Calculated properties

Compound	Symmetry	System	Method	Remark	Result
orthorhombic ordered Sn0.125Si0.875C	Pmm2, No. 25	substitutional Ge impurity at the Si site (GeSi) (site 5 of 5), 7.14% Ge doping	HSE06	-	unit-cell parameter a 3.141 Å; cell length b 6.291 Å; c-axis length 8.904 Å; average distance from the dopant site to its 4 nearest neighbors 1.976 Å; relative change in mean atomic volume 0.862 %
tetragonal Cu2NiAsS4	I-42m, No. 121	substitutional Cd impurity at the Ni site (CdNi), 1-in-4 replacement	PBEsol	-	unit-cell parameter a 5.288 Å; c-axis length 10.32 Å; average distance from the dopant site to its 4 nearest neighbors 2.501 Å; relative change in mean atomic volume 3.475 %
tetragonal BaZn3Ga4	P4/mmm, No. 123	-	r2SCAN	-	unit-cell parameter a 4.447 Å; c-axis length 8.172 Å
Mg3Cd2Zn2O7	Cm	Ni substituting for Zn (site 1 of 2), 1 in 6	r2SCAN	-	unit-cell parameter a 10.95 Å; cell length b 3.296 Å; c-axis length 10.08 Å; average distance from the dopant site to its 4 nearest neighbors 1.971 Å; relative change in mean atomic volume -0.115 %
trigonal MgZn5S4Se2	P3m1, No. 156	substitutional I impurity at the Se site (ISe) (next to 3 Mg and 1 Zn), 1-in-6 replacement	r2SCAN	-	unit-cell parameter a 3.929 Å; c-axis length 19.48 Å; average distance from the dopant site to its 4 nearest neighbors 2.844 Å; relative change in mean atomic volume 2.941 %
Ba4Bi2O	I4mm	-	r2SCAN	-	unit-cell parameter a 5.291 Å; c-axis length 18.94 Å; ρ_calc 6.158 g/cm³; average distance from each atom to its closest neighbor 3.054 Å; smallest interatomic separation 2.673 Å
Ca2LaIn9	P4/mmm	-	r2SCAN	-	unit-cell parameter a 4.721 Å; c-axis length 14.06 Å
LaPd2Ga	R-3m	In substituting for Ga, 1 in 8	r2SCAN	-	unit-cell parameter a 4.447 Å; c-axis length 14.68 Å; average distance from the dopant site to its 6 nearest neighbors 2.717 Å; relative change in mean atomic volume 1.050 %
tetragonal Sc3Pd2Cu	P4/mmm, No. 123	-	r2SCAN	-	unit-cell parameter a 3.283 Å; c-axis length 9.831 Å; ρ_calc 6.446 g/cm³; average distance from each atom to its closest neighbor 2.833 Å; average distance between Cu and its 8 nearest neighbours 2.826 Å
monoclinic ScBi2SbSe6	Cm, No. 8	-	HSE06+D3	-	unit-cell parameter a 19.67 Å; cell length b 4.012 Å; c-axis length 7.044 Å; ρ_calc 6.364 g/cm³; average distance from each atom to its closest neighbor 2.745 Å; cell angle beta (conventional cell) 96.47 deg
monoclinic Mg2Au4Sn	C2/m, No. 12	substitutional Ga impurity at the Au site (GaAu) (next to 8 Au and 6 Mg), 1-in-24 replacement	PBEsol	-	unit-cell parameter a 8.164 Å; cell length b 4.606 Å; c-axis length 14.37 Å; average distance from the dopant site to its 14 nearest neighbors 2.976 Å; relative change in mean atomic volume -0.225 %
rhombohedral RbWCl6	R-3m, No. 166	substitutional Ta impurity at the W site (TaW), 1-in-4 replacement	r2SCAN	-	unit-cell parameter a 9.597 Å; c-axis length 8.628 Å; average distance from the dopant site to its 6 nearest neighbors 2.358 Å; relative change in mean atomic volume 1.263 %
hexagonal MnPt3	P63/mmc, No. 194	-	PBEsol	-	unit-cell parameter a 5.465 Å; c-axis length 4.511 Å; ρ_calc 18.22 g/cm³; average distance from each atom to its closest neighbor 2.731 Å; smallest interatomic separation 2.731 Å
Ti4Cu2O	Fd-3m	Mn substituting for Ti (16-fold site), 1 in 16	PBEsol	-	unit-cell parameter a 11.28 Å; average distance from the dopant site to its 2 nearest neighbors 2.237 Å; relative change in mean atomic volume -0.569 %
monoclinic H2FePO5	C2/c, No. 15	-	HSE06	not the ground state	unit-cell parameter a 6.655 Å; cell length b 7.840 Å; c-axis length 7.441 Å; cell angle beta (conventional cell) 113.8 deg
ZrRhCuSi2	I-4m2	-	r2SCAN	-	unit-cell parameter a 3.774 Å; c-axis length 10.33 Å
rhombohedral ordered InAs0.2Sb0.8	R-3m, No. 166	-	PBEsol	-	unit-cell parameter a 4.180 Å; c-axis length 52.48 Å; ρ_calc 7.128 g/cm³; average distance from each atom to its closest neighbor 2.951 Å; smallest interatomic separation 2.853 Å
CdZn5O6	C222	S substituting for O (next to 1 Cd and 3 Zn), 1 in 12	r2SCAN	-	unit-cell parameter a 4.729 Å; cell length b 13.94 Å; c-axis length 4.721 Å; average distance from the dopant site to its 4 nearest neighbors 2.292 Å; relative change in mean atomic volume 4.176 %
hexagonal SrPtAs	P-6m2, No. 187	-	r2SCAN	-	unit-cell parameter a 4.273 Å; c-axis length 4.483 Å; ρ_calc 8.378 g/cm³; average distance from each atom to its closest neighbor 2.756 Å; smallest interatomic separation 2.467 Å
B2 CoAl	Pm-3m	W substituting for Al, 1 in 16	r2SCAN	-	unit-cell parameter a 2.845 Å; average distance from the dopant site to its 8 nearest neighbors 2.447 Å; relative change in mean atomic volume 2.304 %
trigonal U2PN2	P-3m1, No. 164	substitutional Sb impurity at the P site (SbP), 1-in-6 replacement	PBEsol	-	unit-cell parameter a 3.755 Å; c-axis length 6.527 Å; average distance from the dopant site to its 6 nearest neighbors 2.962 Å; relative change in mean atomic volume 2.744 %
ZnTe	F-43m	Nb substituting for Zn, 1 in 16	r2SCAN	-	unit-cell parameter a 6.142 Å; average distance from the dopant site to its 4 nearest neighbors 2.772 Å; relative change in mean atomic volume 1.377 %
monoclinic MgZr2	C2/m, No. 12	substitutional Sc impurity at the Zr site (ScZr), 1-in-24 replacement	r2SCAN	-	unit-cell parameter a 5.604 Å; cell length b 3.237 Å; c-axis length 8.006 Å; average distance from the dopant site to its 12 nearest neighbors 3.204 Å; relative change in mean atomic volume 0.089 %
tetragonal Ir4Rh5	I4/mmm, No. 139	-	r2SCAN	-	unit-cell parameter a 8.104 Å; c-axis length 3.819 Å
hexagonal MoRu5	P-6m2, No. 187	-	r2SCAN	doubtful: differences from other cells or methods may come from unequal k-meshes, smearings or other settings	unit-cell parameter a 2.719 Å; c-axis length 25.95 Å
CdZn3O4	P21	-	r2SCAN	-	unit-cell parameter a 5.730 Å; cell length b 5.524 Å; c-axis length 6.719 Å
tetragonal Hf2Fe2Zn	P4/mbm, No. 127	substitutional Cu impurity at the Fe site (CuFe), 1-in-12 replacement	PBEsol	-	unit-cell parameter a 6.371 Å; c-axis length 3.748 Å; average distance from the dopant site to its nearest neighbor 2.349 Å; relative change in mean atomic volume 0.405 %
CuAl3	P-3m1	In substituting for Al (site 5 of 7), 2.08% In	r2SCAN	-	unit-cell parameter a 2.813 Å; c-axis length 34.58 Å; average distance from the dopant site to its 12 nearest neighbors 2.811 Å; relative change in mean atomic volume 0.987 %
ilmenite-type ZnGeO3	R-3	Nb substituting for Zn, 1 in 8	r2SCAN	-	unit-cell parameter a 4.981 Å; c-axis length 14.14 Å; average distance from the dopant site to its 3 nearest neighbors 2.161 Å; relative change in mean atomic volume 2.664 %
NiAs-type aluminium phosphide	-	substitutional Mn impurity at the Al site (MnAl), 1-in-18 replacement	r2SCAN	-	unit-cell parameter a 3.588 Å; c-axis length 5.709 Å; average distance from the dopant site to its 6 nearest neighbors 2.509 Å; relative change in mean atomic volume -0.123 %
Rb2SeCl6	Fm-3m	W substituting for Se, 1 in 4	r2SCAN	-	unit-cell parameter a 10.07 Å; average distance from the dopant site to its 6 nearest neighbors 2.387 Å; relative change in mean atomic volume -0.095 %
tetragonal Ba2LaAu	P4mm, No. 99	substitutional Ga impurity at the Au site (GaAu), 1-in-8 replacement	r2SCAN	-	unit-cell parameter a 3.990 Å; c-axis length 10.81 Å; average distance from the dopant site to its 12 nearest neighbors 3.563 Å; relative change in mean atomic volume 0.429 %